Computed values

Calculations on zinc at the palladium position (5-fold site) in Ca2Pd3AgSb4 (space group C222) (1 out of 9) with DFT (r2SCAN) yield a substitution energy of 0.94 eV.
With hybrid DFT (HSE06), we obtain for Pb2CdSSe2 (space group Imm2) a theoretical band gap of 0.90 eV.
With PET-MAD-S 1.6 (machine-learned potential), we obtain for SrCaInN (space group Cmcm) a shear modulus (Hill average) of 28.36 GPa, a Young's modulus (Hill average) of 69.12 GPa, a Poisson's ratio (Hill average) of 0.219, a longitudinal speed of sound in a polycrystal of 4.244 km/s, a transverse speed of sound in a polycrystal of 2.546 km/s and an elastic Debye temperature of 289.3 K.
With DFT (LDA), we obtain for the (10-11) surface of Co2PtNi2 (space group R-3m) (8.9 Å film) (remark: doubtful: it includes the strain energy of another functional's geometry) a surface energy of 2.77 J/m².
Calculations on the La2LuScO6 (11-20) surface (space group P-6m2) (3.8 Å thick) with HISS yield an ionization energy of 6.52 eV.
With PET-OMat-S (machine-learned potential), we obtain for Si substituting for As (site 3 of 3) in In6AlPAs6 (space group Imm2) (1 in 12) a substitution energy of 1.37 eV.
Calculations on Nb2W2S7Te (space group Cm) with rVV10 (remark: doubtful: it relaxed to a cell whose proportions differ from the given one's by over 8%) yield a density of states within about 0.4 eV of the Fermi level of 0.525 states/eV per atom.
Calculations on silver at the copper position in HfCu4Al (space group F-43m) (1 out of 16) with DFT (LDA) yield a density of states within about 0.4 eV of the Fermi level of 0.460 states/eV per atom.